r2SCAN+rVV10//rev-vdW-DF2 predicts that cyclo[CH(SiI2)CHCHCHCH]* → Cp* + SiI2* (* = adsorbed) on Si-terminated tetragonal MoSi2(112) (remark: not checked against measurements; the surface itself rearranges; a pose with a barely broken bond is lower) has a reaction energy at infinite separation of the adsorbed species of 0.60 eV.

r2SCAN-D4//ωB97X-D3(BJ) gives the gas-phase dissociative ionization e⁻ + Sn(tBu) → Sn⁺ + tBu + 2 e⁻ (remark: not checked against measurements) a thermodynamic threshold (T = 0 K) of 8.82 eV.

r2SCAN+rVV10 gives a pseudomorphic Ta film on the bare TiN(100) surface (1 ML coverage) a Φ of 4.84 eV, a d_min(first layer–N_sub) of 2.06 Å, a q_Bader per atom (first layer) of 0.22 e, a magnitude of the Hirshfeld spin moment per top-layer atom of 0.00 μ_B and a d-band center of the top layer relative to the Fermi level of 0.93 eV.

CCSD(T)//ωB97X-D3(BJ) gives the gas-phase formation of BCl2N(CH3)2 and HCl from BCl3 and HN(CH3)2 by protonolysis (remark: the same calculation in ωB97M-V missed its lab check on activation energies) a singlet TS enthalpy relative to isolated reactants (T = 298 K) of -8.8 kJ/mol.